Calculated properties

Fe/Mo(211) (single adatom) was studied in r2SCAN+rVV10 (remark: the slab's magnetism may be an artefact), where its energy change for site exchange with a surface atom equals 0.728 eV.
Within r2SCAN+rVV10, Ge/Ir(100) (single adatom) is found to have an energy change for site exchange with a surface atom of 1.299 eV.
a single Mo adatom on the Cu(100) surface whose outermost layer is one-quarter W was studied in DFT-PBEsol (remark: a lower site may have been missed; the adatom is metastable, as it's lower once it enters or rearranges the surface; the adatom is partly embedded, or the surface buckles under it; probably depends on the cell's size; the added element's arrangement is assumed), where its energy change for site exchange with a surface atom equals 0.209 eV.